First-principles data

Q: What does MACE-MPA-0 (machine-learned potential) give for the (001) surface of Sc6Ag5Sn (Immm) (7.2 Å film)?
A: The surface energy is 1.11 J/m².

Q: What does PBEsol give for a P-for-S substitution (PS) (next to 2 Cu and 2 Fe) in CuFe2S3 (#62) (1/12 substitution) (remark: doubtful: the run may have ended in a false, metastable or unconverged electronic or spin state)?
A: The lattice constant a is 5.856 Å, the lattice constant b is 9.665 Å, the lattice constant c is 6.191 Å, the mean distance from the doped site to its 4 nearest neighbours is 2.218 Å and the change in volume per atom is -0.224 %.